Simulation summary

Calculations on an O atom (bonded to 4 Zn; 3.57 Å from the defect) at an O vacancy holding one H (charge -1; as H on metal; the missing O was bonded to 1 In, 1 Ga and 2 Zn; nearest metals In at 1.7 Å, In at 2.1 Å, Zn at 2.2 Å, Ga at 2.7 Å and Zn at 3.2 Å) in amorphous mixed oxide of indium, gallium and zinc in the atomic proportions 1:1:2 with r²SCAN (remark: not checked against measurements; a learned potential made the glass; metals trap two of the electrons, and in HSE06 such forms are almost never as stable as charge +1; includes a lasting rearrangement of the glass; without the cell's charged background, about 0.2 eV higher per unit of positive charge; with the core hole its sign may differ) yield an initial-state O 1s core-level binding energy shift relative to the O average in the defect-free film of -0.26 eV and an O 1s binding energy shift in the initial-state approximation, relative to the same atom without the defect of -0.13 eV.